the intermediate in the aqueous cleavage of the Ga-Sb bond of GaCl2(H2O)-SbH2 (a cluster model of GaSb) by OH⁻, 3 further explicit waters, etchant at 1 mol/L, hydrolysis; at this point: with the bond broken and no new group other than water on the metal
functional: ωB97M-V/SMD//B3LYP-D4
intrinsic atomic orbital charge on the central Ga: 1.07 e
intrinsic atomic orbital charge on the leaving Sb: -0.51 e

cyclo[CH(SiCl)CHCHCHCH](ad) → C5H5(ad) + SiCl(ad) reaction on the Si termination of HfSi(210) (unit cell with b < c < a)
functional: rev-vdW-DF2
remark: the saddle has no imaginary mode on a rigid slab
Si-C distance in the transition state (breaking bond): 2.08 Å
net Bader charge on the adsorbate in the transition state: -0.81 e
zero-point correction to the forward barrier: -0.03 eV

α-beryllium oxide, B substitutional on Be, N↑ − N↓ equivalent to 0 μB at q = -3 and 1 μB at q = -4, higher-lying local minimum at q = -4
functional: DD-r2SCAN
remark: the same atoms are lower as another defect; an unsure charge correction
transition level above valence band (-3/-4): 10.39 eV
transition level below conduction band (-3/-4): 1.32 eV

zinc-blende InP in F-43m, Be on In's site next to Mg on In's site, charge 0, Cs symmetry, local vibrational mode: the 10th highest of 11 found about its light atoms, in a phonon gap
functional: DFT-r2SCAN
remark: the defect has a further local mode, which wasn't calculated; further local modes may be missing
share of the mode's kinetic energy (on a P 2.47 Å from the defect's Mg, the lower in share of 2 such): 0.04
share of the mode's kinetic energy (on a nearby In, the 4th highest in share of 4 such): 0.02
angle of the motion from a ⟨111⟩ direction (for the defect's Mg): 23 degrees

aluminum vacancy with incorporated hydrogen near the interface between amorphous Al2O3 and the amorphous InGaZnO4 beneath it, 1.8 Å from interface 1 on the amorphous Al2O3 side
functional: DFT-HSE06
remark: one site in one model; includes a wider rearrangement of the stack; the passivant doesn't stay bonded at the defect; its depth differs with its charge; not checked against measurements
passivation reaction energy (negative if exothermic) exchanging atoms with H2 molecules (Fermi level at mid-gap of amorphous InGaZnO4): -2.89 eV

germanium-silicon bond oxidation by an aqueous etchant of H2O2 plus NH3 in the GeH2(OH)-SiH3 cluster used to model SiGe, 3 extra explicit H2O, preassociated etchant at 1 mol/L, multistep oxidation
functional: ωB97M-V/SMD//B3LYP-D4
remark: this method missed its lab check
Gibbs energy of the reactant complex relative to the separated reactants (25 °C): 23.1 kJ/mol
Gibbs energy of the first transition state relative to the separated reactants (Si-O forms, 25 °C): 53.2 kJ/mol
Gibbs energy of the intermediate relative to the separated reactants (with the bond whole, 25 °C): 42.4 kJ/mol
Gibbs energy of the second transition state relative to the separated reactants (Ge-O forms, Ge-Si breaks, O-O breaks and 2 H transfers, 25 °C): 70.2 kJ/mol
Gibbs energy of the product complex relative to the separated reactants (25 °C): -421.8 kJ/mol

A-lanthanum oxide, Al–vacancy defect pair (Al_La–V_O), charge +1, spin 1/2, on the O site with 6 La at a mean 2.73 Å, about Cs symmetry, nucleus: La with 6 O at 2.34 to 2.70 Å, with the most spin
functional: DD-PBE0 on HSE06 geometries
remark: the isotropic part lacks core polarization
isotropic ¹³⁹La hyperfine coupling a: 232 MHz
axial ¹³⁹La hyperfine coupling b (A∥ = a + 2b): 30.3 MHz

galena (PbS) in Fm-3m, Mo on Pb's site, with the pure elements as reservoirs
functional: r2SCAN+rVV10 with HSE06 band edges
remark: not checked against measurements
formation energy with Fermi level in mid gap: 1.00 eV
most stable charge with Fermi level in mid gap: 1 e

the gas-phase ligand exchange ScH2Cl + AlH3 → ScH3 + AlH2Cl
functional: PW6B95-D3(BJ)//ωB97X-D3(BJ)
remark: not checked against measurements
reaction enthalpy at 298 K: 70.1 kJ/mol

bilayer of α-In2Se3-type Ga2Te3 (fourfold side down) on α-In2Se3-type Ga2Te3 (fourfold side up) in AcBbA CbBaC stacking, stacking order: bottom → top, anions: uppercase
functional: rev-vdW-DF2 with spin-orbit coupling
remark: not checked against measurements; rough, as the gap is nearly or fully closed; a layer's own planes slip at some shifts, so it may keep its form only by symmetry
valence band maximum relative to the vacuum above (at Γ): -5.153 eV
share of the valence band maximum on layer 1 from the bottom: 50 %
share of the valence band maximum on layer 2 from the bottom: 50 %
conduction band minimum relative to the vacuum above (at M): -5.151 eV
share of the conduction band minimum on layer 1 from the bottom: 50 %
share of the conduction band minimum on layer 2 from the bottom: 50 %

a free-standing (110) film of 2 cation layers cut from tetragonal (P42/nmc) ZrO2, indexed on a 3.6 × 3.6 × 5.2 Å cell, in-plane lattice relaxed, with areas as cut, bare
functional: r2SCAN on r2SCAN+rVV10 geometries
remark: not checked against measurements
energy of the crystal that it was cut from relative to the bulk monoclinic (P21/c) phase: 79.8 meV per cation

RhAl (rhodium aluminide) in Pm-3m, no. 221, vacancy-mediated Cu diffusion, Rh-site species + V_Rh pair, chemical-potential range cut off by elemental precipitation or spontaneous vacancies, stability against other compounds not imposed
functional: optB86b-vdW on r2SCAN geometries
remark: the same calculation in r2SCAN missed its lab check; an upper bound; diffusion in real samples may be far faster
activation energy of diffusion with equilibrium vacancies (Rh-rich): 4.95 eV
activation energy of diffusion with equilibrium vacancies (Al-rich): 3.22 eV

HfB2 (hafnium diboride) in P6/mmm, no. 191, vacancy-mediated Os diffusion, substituting for Hf, as a complex with a vacant Hf site
functional: optB86b-vdW on r2SCAN geometries
remark: the same calculation in r2SCAN missed its lab check; may not be converged with the cell's size; an upper bound
activation energy of diffusion at a fixed vacancy concentration: 4.74 eV

reaction Al(iPr-amd)(CH3)* → Al(CH3)* + iPr-amd* on Co(0001), iPr-amd: N,N'-diisopropylacetamidinate
functional: optB88-vdW//rev-vdW-DF2
remark: the same calculation in rev-vdW-DF2 missed its lab check
activation barrier from the adsorbed reactant: 0.57 eV

amorphous Si3N4 surface bearing 4.3 fluorine atoms and 4.3 NH groups per square nanometer, etch step (*N)3SiF + H(g) → (*N)2SiHF + *N• (H• breaking the Si-N back bond, from the Si side), initial bond lengths at the reacting Si: Si–F 1.58, Si–N 1.73, 1.77 and 1.80 Å, cleaved bond 1.80 Å, 1.16 nm² supercell
functional: rev-vdW-DF2//r2SCAN+rVV10
remark: not checked against measurements; its edge-sharing tetrahedra may be unusually reactive; one patch of a glass that a learned potential made; one site of one small amorphous model; the surface is metastable, as it has a lower form
reaction energy (from the separated reactants to the product): -0.67 eV

a-In-Zn-O (cation ratio In:Zn = 1:1), 36 In atoms, quenched sample no. 7, free of defects
functional: HSE06 on r2SCAN geometries
remark: such values missed their lab check, which had only other elements; a learned potential made the glass
mean size of the quadrupole coupling C_Q of ¹¹⁵In (over all): 212 MHz
mean size of the quadrupole coupling C_Q of ¹¹⁵In (over the 21 bonded to 5 O): 215 MHz
mean size of the quadrupole coupling C_Q of ¹¹⁵In (over the 13 bonded to 6 O): 207 MHz

SiO2 on 4H-SiC(11-20), Si atom (bonded to 2 O at 1.62 Å and 2 C at 1.78 to 1.91 Å; 2.6 Å from the defect's centre; 0.2 Å into the amorphous SiO2 from the interface) at Si on C's site (charge 0; 2.0 Å into the 4H-SiC from the interface) in a stack
functional: DFT-HSE06
remark: one small model of the interface
intrinsic-atomic-orbital (IAO) charge of Si (ground state): 1.43 e

nonpolar layered hexagonal AlN with its layers held flat and titanium substituting for 8.33% of the cations and carbon for 8.33% of the anions, unstressed, disorder represented by a single Al44Ti4C4N44 quasirandom cell
functional: HSE06 on r2SCAN+rVV10 geometries
remark: not checked against measurements
highest filled level relative to the wurtzite phase's (aligned at the anions): 0.76 eV
lowest empty level relative to the wurtzite phase's (aligned at the anions): -0.44 eV

CO adsorbed on Mo(110) already carrying 6.2 I adatoms per square nanometre, slab cell with a surface area of 1.12 nm²
functional: RPBE//rev-vdW-DF2
remark: the same calculation in rev-vdW-DF2 missed its lab check on clean surfaces
adsorption energy (negative if bound): -1.12 eV
change in adsorption energy from the clean surface (positive if weaker): 0.33 eV

OH- and H-passivated Si(100)-2×1 (one of each per dimer, OH lining one side of the row and H the other), Si atom (in C4H12NSi; bonded to 2 H and N, and to O of the surface) of the adsorbed product of the step O-H* + SiH2(NEt2)2 → O-SiH2(NEt2)* + HNEt2, coverage 0.85 × 10¹⁴ cm⁻²
functional: HSE06 ΔSCF on r2SCAN+rVV10 geometries
remark: its lab check passed, but had no case like this; the surface is metastable, as it has a lower form; the product may have lower forms
core-level Si 2p3/2 binding energy (from the vacuum level of the adsorbate-free surface, calibrated to one measured line): 106.15 eV
core-level Si 2p3/2 binding-energy shift (relative to the substrate's own line): 2.46 eV

thermal ALD of CoAl on Al/Co-terminated CoAl(110) from Co(iPr-amd)2, then Al(C2H5)3, doses: 10 Pa for 2 s then 100 Pa for 10 s, with 5 s purges, iPr-amd: N,N'-diisopropylacetamidinate
functional: a mean-field microkinetic model on RPBE//rev-vdW-DF2 (worse than guessing on published processes)
remark: this model missed its lab check; the precursor already loosens a ligand as it lands; the model has no sink for the precursor's carbon, so any that stays limits growth; the precursor may be bound too weakly, as this method favours another spin; no growth of CoAl, with solid C favoured; that may be false, as this functional puts deposition too far uphill; not yet steady
net Al growth per cycle (400 °C): 0.10 atoms/nm²

3C-silicon carbide, Al–vacancy defect pair (Al_Si–V_C), lowest formation energy configuration for each q
functional: DD-r2SCAN
remark: not checked against measurements
relaxation volume (charge 0): 1.5 Å³
slope of the formation energy with tensile biaxial strain in the (001) plane (charge 0, minimum over orientations): -70 meV/%
slope of the formation energy with tensile biaxial strain in the (001) plane (charge 0, maximum over orientations): 53 meV/%
slope of the formation energy with tensile strain under uniaxial stress along [110] (charge 0, minimum over orientations): -80 meV/%
slope of the formation energy with tensile strain under uniaxial stress along [110] (charge 0, maximum over orientations): 45 meV/%

a-Ga2O3, O atom (bonded to 3 Ga; 3.91 Å from the defect) at interstitial H (charge -1; as a hydroxyl; nearest metals Ga at 2.5 Å, Ga at 2.5 Å, Ga at 2.8 Å, Ga at 2.9 Å and Ga at 3.1 Å)
functional: DFT-r2SCAN
remark: such values missed their lab check; a learned potential made the glass; metals trap two of the electrons
quadrupole coupling C_Q of ¹⁷O: 3.78 MHz
field-gradient asymmetry η: 0.74

bare (110)-oriented copper surface, ordered monolayer of the phosphonic acid C6H7O3P (R-PO(OH)2 → RPO3H* + ½ H2, R = phenyl), packing density 4.46 molecules/nm², 2 per supercell
functional: rev-vdW-DF2
remark: this kind of calculation missed its lab check; a proton has passed between the heads, so the equation gives their average form
monolayer thickness (from the uncoated surface's top atom to the molecules', not counting H): 6.8 Å